Computed values

Calculations on interstitial Ir (Ir<sub>i</sub>) in β-trisilicon tetranitride (charge +1, spin 1, about S6 symmetry, nucleus: Ir with 6 N at 2.46 Å and 6 Si at 2.81 Å, part of the defect and with the most spin) with DD-PBE0 on HSE06 geometries (remark: transition-metal guests' couplings missed their lab check; much of the isotropic part may be the PAW potential's error; the PAW potential made test molecules' isotropic parts too large; the orbital term is left out, and may be large; the isotropic part lacks core polarization) yield an isotropic ¹⁹³Ir hyperfine coupling a of -171 MHz. With r²SCAN on HSE06 geometries, we obtain for W at a substitutional site (WC) in carbon (Fd-3m, No. 227) (charge +1, spin 1/2, about D2d symmetry, nucleus: C with 4 C at 1.52 to 1.54 Å, 5.06 Å from the atom with the most spin, mean of 8 alike) a net spin on the atom (in its Voronoi cell) of 0.001 electrons. Calculations on Cu transport along the Σ7 symmetric tilt grain boundary of fcc Ir (boundary plane (321), tilt axis [-111]) with r2SCAN meta-GGA (remark: this method missed its lab check) yield a segregation energy from its most stable site in bulk Ir (negative if bound) of -0.16 eV. With r2SCAN meta-GGA, we obtain for Mg on Al's site near the interface of amorphous Al2O3 on amorphous InGaZnO4 (0.5 Å into the amorphous Al2O3 from interface 2, at a site bonded to 4 O, Fermi level at the VBM of amorphous InGaZnO4, against hcp Mg and fcc Al) (remark: one site in one model; not converged with the cell's size; not checked against measurements) a formation energy (charge 0) of 3.39 eV. With PBEsol on HSE06 geometries, we obtain for Hf on Y's site next to N on O's site in cubic Y2O3 (Ia-3) (charge -1, spin 1/2, on the Y site with 6 O at a mean 2.28 Å, about C1 symmetry, nucleus: Y with 6 O at 2.25 to 2.38 Å, 3.8 Å from the atom with the most spin) a net spin on the atom (in its Voronoi cell) of 0.117 electrons. Calculations on the gas-phase protolysis Rh(CH3O)F5 + CH3OH → Rh(CH3O)2F4 + HF with transition-state theory with Eckart tunneling on PBE0-D3(BJ)//ωB97X-D3(BJ) (remark: the same calculation in ωB97M-V missed its lab check on rates; spin-contaminated; a ground state's spin is unsure; needs a change of spin, so may be far slower; another path, which needs no crossing of spins, may set the rate; overstated, as the saddle lies below the reactants) yield a log10 of the rate constant in cm³ molecule⁻¹ s⁻¹ (100 °C, quartet path, high-pressure limit) of -12.9, a log10 of the rate constant in cm³ molecule⁻¹ s⁻¹ (200 °C, quartet path, high-pressure limit) of -12.9, a log10 of the rate constant in cm³ molecule⁻¹ s⁻¹ (300 °C, quartet path, high-pressure limit) of -12.9 and a log10 of the rate constant in cm³ molecule⁻¹ s⁻¹ (400 °C, quartet path, high-pressure limit) of -12.8. With LAK on r²SCAN geometries, we obtain for an O atom (bonded to 2 In and 1 Ga; 3.06 Å from the defect) at an O vacancy holding one H (charge +1; as H on metal; the missing O was bonded to 3 In and 1 Ga; nearest metals Ga at 1.9 Å, In at 2.1 Å, In at 2.3 Å, In at 2.7 Å and In at 3.6 Å) in amorphous oxide of In and Ga in the atomic ratio 1:2 (remark: such values missed their lab check; a learned potential made the glass) a quadrupole coupling C_Q of ¹⁷O of 5.44 MHz. With r2SCAN meta-GGA, we obtain for the (0001) surface of Y (P63/mmc) (17.1 Å slab, relaxed in the 1×1 cell, cut between atomic planes 2.85 Å apart) (remark: a lower, probably false magnetic state was set aside) a work function of 3.24 eV. In the lab, Y (hcp, P63/mmc) shows a work function of 3.1 eV (polycrystal). With HSE06 hybrid DFT, we obtain for an O atom (bonded to 2 Si at 1.62 to 1.63 Å with an angle of 129°; 4.1 Å from the defect's centre; 2.1 Å into the amorphous SiO2 from the interface) at an O dangling bond (backed by one Si) with added CH3 (charge 0; 4.8 Å into the amorphous SiO2 from the interface) in a stack of SiO<sub>2</sub>/Si(001) interface (remark: one small model of the interface) an intrinsic-atomic-orbital (IAO) charge of O (ground state) of -0.90 e. Calculations on a B vacancy defect (VB) in cubic boron nitride (net spin 2 μB at charge +1 and 3 μB at charge 0, in a metastable form at charge +1) with HISS (remark: may be a broken-symmetry spin state; such values missed their lab check) yield an emission width at 0 K (electron capture at charge +1) of 0.51 eV. With r²SCAN molecular dynamics, we obtain for the O PKA in indium gallium zinc oxide (layered, Ga/Zn-ordered structure, axes b < a < c, bonded to 2 Ga and 2 Zn, 182-atom cell at 0 K, kicked about 3° off [-100], 58° from pointing at a bonded neighbour, on a line that passes 0.5 Å from the Ga atom 3.9 Å ahead, one trajectory after a recoil of 24.8 eV) (remark: may be off, as a trajectory didn't conserve energy well) a distance of the struck atom from its site (at 2.6 fs) of 0.45 Å, a distance of the struck atom from its site (at 3.91 fs) of 0.66 Å, a distance of the struck atom from its site (at 5.92 fs) of 0.99 Å, a distance of the struck atom from its site (at 8.7 fs) of 1.42 Å, a distance of the struck atom from its site (at 12.31 fs) of 1.97 Å and a distance of the struck atom from its site (at 18.63 fs) of 2.74 Å. With r²SCAN ΔSCF on r²SCAN+rVV10 geometries, we obtain for a surface O atom (bonded to H and Zr, and to In of the adsorbate; 0.4 Å above the adsorbate-free surface's top heavy atom) beside intact adsorbed InMe3 on OH-terminated m-ZrO<sub>2</sub>(-111) (4.5 bridging OH nm⁻²) (coverage 0.75 per nm²) (remark: its lab check passed, but had no case like this; a bond of the surface opens) a core-level O 1s binding energy (from the vacuum level of the adsorbate-free surface, calibrated to one measured line) of 536.09 eV, a core-level O 1s binding-energy shift (relative to the substrate's own line) of 1.43 eV, an initial-state part of the O 1s shift (relative to the substrate's own line) of 0.44 eV and a final-state (screening) part of the O 1s shift (relative to the substrate's own line) of 0.99 eV. Calculations on the dissociation of adsorbed N<sub>2</sub>H<sub>4</sub> into adsorbed NH<sub>2</sub>NH and H on (CH<sub>3</sub>)<sub>3</sub>CN-precovered Mo(321) (3.0 (CH<sub>3</sub>)<sub>3</sub>CN per nm²) (1.67 nm² cell) with harmonic transition-state theory on rev-vdW-DF2 (remark: this method missed its lab check on clean surfaces' barriers; the layer rearranges into a lower form than its reference; the layer has a lower arrangement that the search missed; the search may have missed a lower arrangement of the layer) yield a log10 of the backward rate constant in s⁻¹ (300 °C, per site at unit coverages) of -0.6. With LAK on r²SCAN geometries, we obtain for an O atom (bonded to 3 In and 1 Ga; 3.55 Å from the defect) at interstitial H (charge -1; as a hydroxyl; nearest metals Ga at 2.4 Å, In at 2.6 Å, Ga at 2.8 Å, In at 3.0 Å and In at 3.1 Å) in amorphous oxide of In and Ga in the atomic ratio 2:1 (remark: such values missed their lab check; a learned potential made the glass; metals trap two of the electrons, and in HSE06 such forms are almost never as stable as charge +1) a quadrupole coupling C_Q of ¹⁷O of -2.01 MHz. Calculations on inward diffusion of Cl at the Al-terminated γ-TiAl(110) surface (indices of the four-atom cell, 1.5 Cl atoms/nm², from its most stable site up to 2.15 Å deep to that 2.15 to 5 Å deep) with BEEF-vdW + harmonic transition-state theory on rescaled rev-vdW-DF2 geometries and vibrations (remark: not checked against measurements; metastable, as a structure with a displaced host atom lies lower; a lower minimum on the outer side makes the barrier from there higher; the saddle leads to a state with a displaced host atom) yield a log10 of the rate constant in s⁻¹ (200 °C) of -7.0, a log10 of the rate constant in s⁻¹ (300 °C) of -3.5 and a log10 of the rate constant in s⁻¹ (400 °C) of -1.0. Calculations on an N atom (in H3N2; bonded to 2 H and N, and to Pt of the surface) of the adsorbed product of the step N2H4 → NHNH2* + H* (N2H4 dissociates at a bond to H) on pristine platinum (111) substrate (coverage 0.94 per nm²) with r²SCAN on r²SCAN+rVV10 geometries (remark: the program warned about the relaxation's electronic state; the product may have lower forms) yield a Bader charge of N (ground state) of -0.76 e, a Bader charge of N (with the core hole, counting its charge) of -0.93 e and an adsorbate's gain of Bader electrons with the core hole (which overstates the charge transfer) of 0.65.